Computed values

PBEsol predicts that Sn4Ge [I4/m, tetragonal] (remark: doubtful: a reported test of magnetic order or of stability may not show what is said of it) has an electronic DOS in a window of about ±0.4 eV centered on the Fermi energy of 0.563 states/eV per atom and a Γ-point frequency of the computational cell's topmost phonon branch of 117.0 cm-1. LDA predicts that CdAl2Se4 [Cccm, orthorhombic] has an electronic DOS in a window of about ±0.4 eV centered on the Fermi energy of 0.131 states/eV per atom. MVS gives CoNi3V2Si6 [Fmm2, orthorhombic] an electronic DOS in a window of about ±0.4 eV centered on the Fermi energy of 0.515 states/eV per atom. PBEsol gives MoNi5 [P-1, triclinic] an electronic DOS in a window of about ±0.4 eV centered on the Fermi energy of 1.030 states/eV per atom and a Γ-point frequency of the computational cell's topmost phonon branch of 290.6 cm-1. HSE06 predicts that hcp Au has an electronic DOS in a window of about ±0.4 eV centered on the Fermi energy of 0.282 states/eV per atom. AM05 gives Pd2Ni4AgAuSn4 [Immm, orthorhombic] an electronic DOS in a window of about ±0.4 eV centered on the Fermi energy of 0.552 states/eV per atom. HSEsol gives GaSbS2 [P2/c, monoclinic] an electronic DOS in a window of about ±0.4 eV centered on the Fermi energy of 0.102 states/eV per atom and a Γ-point frequency of the computational cell's topmost phonon branch of 363.9 cm-1. rVV10 gives Nb2Mo2Se5Te3 [P3m1, trigonal] an electronic DOS in a window of about ±0.4 eV centered on the Fermi energy of 0.440 states/eV per atom, an electron spin polarization in an energy window around EF of -4.49 % and a maximum atom-resolved spin moment of 0.355 Bohr magnetons. HSE12 gives BaSrPtI [P2_1/m, monoclinic] an electronic DOS in a window of about ±0.4 eV centered on the Fermi energy of 0.327 states/eV per atom and a Γ-point frequency of the computational cell's topmost phonon branch of 133.4 cm-1. r²SCAN+D3(BJ) gives Ta2CuAgAl2 [C2/m, monoclinic] an electronic DOS in a window of about ±0.4 eV centered on the Fermi energy of 0.509 states/eV per atom and a mixing energy relative to TaCuAl and TaAgAl in the Imma structure of 10.28 meV per atom. mTASK predicts that Sc2Ge2Te7 [C2/m] has an electronic DOS in a window of about ±0.4 eV centered on the Fermi energy of 0.313 states/eV per atom. HSE06 predicts that Sc4Ag4Al3Ga [Imm2, orthorhombic] has an electronic DOS in a window of about ±0.4 eV centered on the Fermi energy of 0.508 states/eV per atom. HSE06 predicts that HfNbTa2Ge2 [Cmcm, orthorhombic] (pressure: 2.5 GPa) has an electronic DOS in a window of about ±0.4 eV centered on the Fermi energy of 0.313 states/eV per atom. LAK gives SnGe3 [Pmn2_1, orthorhombic] an electronic DOS in a window of about ±0.4 eV centered on the Fermi energy of 0.032 states/eV per atom. PBEsol gives WMoAl10 [P312, trigonal] an electronic DOS in a window of about ±0.4 eV centered on the Fermi energy of 0.183 states/eV per atom, a Hill shear modulus of 103.4 GPa, a Young's modulus (Voigt–Reuss–Hill average) of 245.3 GPa, an elastic modulus C11 of 253.3 GPa, an elastic modulus C12 of 64.33 GPa and an elastic modulus C13 of 61.02 GPa. PBEsol predicts that ZrWSn2S8 [C2/m, monoclinic] has an electronic DOS in a window of about ±0.4 eV centered on the Fermi energy of 0.381 states/eV per atom, a Hill shear modulus of 22.45 GPa, a Young's modulus (Voigt–Reuss–Hill average) of 55.03 GPa, a νH of 0.226, an isotropic aggregate VP of 3.681 km s⁻¹ and a transverse wave speed cT in a polycrystalline solid of 2.192 km s⁻¹. PBEsol gives ZrTa2C [C2/m, monoclinic] an electronic DOS in a window of about ±0.4 eV centered on the Fermi energy of 0.538 states/eV per atom. HSE06 predicts that CrB-type YCo [Cmcm] has an electronic DOS in a window of about ±0.4 eV centered on the Fermi energy of 0.525 states/eV per atom, an electron spin polarization in an energy window around EF of -15.37 %, a Γ-point frequency of the computational cell's topmost phonon branch of 346.5 cm-1 and a maximum atom-resolved spin moment of 1.701 Bohr magnetons. r²SCAN predicts that HfTi2V6Mn3 [Immm, orthorhombic] (-1.2% isotropic strain within the (001) plane) has an electronic DOS in a window of about ±0.4 eV centered on the Fermi energy of 0.979 states/eV per atom, a total energy per atom referenced to zero strain of 4.234 meV per atom and a ⟨σ∥⟩ (tension positive) of -4.220 GPa. PBEsol predicts that Ir2CuZn [P4mm, tetragonal] (remark: doubtful: it relaxed to a cell whose proportions differ from the given one's by over 8%) has an electronic DOS in a window of about ±0.4 eV centered on the Fermi energy of 0.719 states/eV per atom. rev-vdW-DF2 predicts that PtSSe [P3m1] has an electronic DOS in a window of about ±0.4 eV centered on the Fermi energy of 0.226 states/eV per atom. PBEsol predicts that Al4SbAs3 [Pm-3m, cubic] has an electronic DOS in a window of about ±0.4 eV centered on the Fermi energy of 0.416 states/eV per atom, a Hill shear modulus of 19.09 GPa, a Young's modulus (Voigt–Reuss–Hill average) of 53.11 GPa, a Γ-point frequency of the computational cell's topmost phonon branch of 310.1 cm-1, a νH of 0.391 and an isotropic aggregate VP of 4.689 km s⁻¹. PBEsol gives NbC [P-62m] an electronic DOS in a window of about ±0.4 eV centered on the Fermi energy of 0.625 states/eV per atom and a Γ-point frequency of the computational cell's topmost phonon branch of 772.4 cm-1. HISS predicts that HfZr5Rh4Cu2 [I4mm, tetragonal] (+4.5% (110) biaxial strain, out-of-plane dimension fixed) has an electronic DOS in a window of about ±0.4 eV centered on the Fermi energy of 0.609 states/eV per atom, a total energy per atom referenced to zero strain of 66.05 meV per atom and a ⟨σ∥⟩ (tension positive) of 12.23 GPa.